Computed values

| compound | system | theory | remark | result |
|---|---|---|---|---|
| amorphous WO3 | reaction W-O + HF → W-F + H-O of one molecule with one W-O bond, at one 1.93 Å bond picked as typical, with the attacked W bonded to 6 O, and the leaving O to 2 W at an angle of 109° to the bond | r²SCAN+rVV10 | this method missed its lab check on reaction energies; a learned potential made the glass; its cells are open ones, with large voids; the search is unsure in glasses with a metal; the attacked bond doesn't fully break | reaction energy relative to the gas-phase molecule and the pristine glass (negative = exothermic) -0.39 eV |
| the reaction CH3CH(CH3)NH* → CH3CH(CH3)N* + H* on Al-terminated Ni2Al3(10-11) | - | r²SCAN+rVV10//rev-vdW-DF2 | not checked against measurements | ΔE_rxn (species adsorbed separately) -0.05 eV |
| CH₂NH* → CH₂N* + H* on the Al-terminated D0₂₃ ZrAl₃(110) surface | - | rev-vdW-DF2 | not checked against measurements | ΔE_rxn (species adsorbed separately) -0.49 eV |
| dissociation of adsorbed SiI₂N(CH₃)₂ into SiIN(CH₃)₂* and I* on Si-terminated Mo₅Si₃(110) | - | RPBE//rev-vdW-DF2 | not checked against measurements | ΔE_rxn (species adsorbed separately) -1.12 eV |
| BH₃* dissociation into BH₂* + H* on the Ru(101̄5) surface at an acac coverage of 1.8 nm⁻² | 1.69 nm² cell, acac: acetylacetonate | r²SCAN+rVV10//rev-vdW-DF2 | not checked against measurements | ΔE_rxn (species adsorbed separately) -0.86 eV |
| reaction Ni(tmeda)Cl* → NiCl* + tmeda* on Ni/Si-terminated NiSi(010) (axes b < a < c) | tmeda: tetramethylethylenediamine | optB88-vdW//rev-vdW-DF2 | this method puts whole depositions too far uphill | ΔE_rxn (species adsorbed separately) 0.02 eV |
| reaction CH₂* + O* → CH* + OH* on the Ir(100) surface | - | r²SCAN+rVV10//rev-vdW-DF2 | not checked against measurements | ΔE_rxn (species adsorbed separately) -0.97 eV |
| MgCl2(10-14) | ligand transfer Cl* + Zn(C2H5)2 → C2H5* + ZnCl(C2H5), which hands C2H5 to a top Mg atom (originally bonded to 5 Cl), 1.56 nm² cell | r²SCAN+rVV10 | not checked against measurements; the product has a lower form | E_rxn, isolated reactants to isolated products 1.44 eV; energy of the desorbed gaseous product relative to its adsorbed state 0.90 eV |